At the r²SCAN+U+rVV10 level, Fe2 Hg1 I8 K1 (P-1) shows an electrons per atom (filled shells, K 3p) of 6.0, a band centre from the Fermi level (filled shells, K 3p) of -13.70 eV, an electrons per atom (filled shells, Hg 5d) of 10, a band centre from the Fermi level (filled shells, Hg 5d) of -6.62 eV, an electrons per atom (filled shells, Fe 3d) of 6.2 and a band centre from the Fermi level (filled shells, Fe 3d) of -4.86 eV. At the r²SCAN level, Al2 In1 Y4 Zn1 (R-3m) shows an electrons per atom (filled shells, Y 4d) of 2.3, a band centre from the Fermi level (filled shells, Y 4d) of -1.93 eV, an electrons per atom (filled shells, Zn 3d) of 9.9, a band centre from the Fermi level (filled shells, Zn 3d) of -7.28 eV, an electrons per atom (filled shells, In 5s) of 1.1 and a band centre from the Fermi level (filled shells, In 5s) of -6.01 eV. According to r²SCAN+rVV10, Cl5 In1 Na2 Pb1 (Cmc21) has an electrons per atom (filled shells, Cl 3p) of 5.6 and a band centre from the valence band top (filled shells, Cl 3p) of -2.41 eV. According to r²SCAN, La3Ni8Sn (R3m) has an electrons per atom (filled shells, Sn 5s) of 1.4, a band centre from the Fermi level (filled shells, Sn 5s) of -7.86 eV, an electrons per atom (filled shells, Sn 5p) of 2.8 and a band centre from the Fermi level (filled shells, Sn 5p) of -3.58 eV.